Computed values

According to r2SCAN+rVV10, a polar Pca2_1 Hf0.5Zr0.5O2(001) slab between the O faces of two IrO2(100) electrodes shorted together (10 cation planes thick, ordered alloy, rutile IrO2 strained to fit the film, abrupt single-domain model, polarization counted from cubic fluorite, at the interface that the polarization points away from) (remark: not checked against measurements; the film became distorted at an interface; the film reconstructed here) has an areal density of contacts from the film's Hf to the electrode's O of 6.3 per nm², a shortest length of contacts from the film's Hf to the electrode's O of 2.15 Å, a mean length of contacts from the film's Hf to the electrode's O of 2.40 Å, an areal density of contacts from the film's Zr to the electrode's Ir of 7.6 per nm², a shortest length of contacts from the film's Zr to the electrode's Ir of 2.89 Å and a mean length of contacts from the film's Zr to the electrode's Ir of 3.38 Å.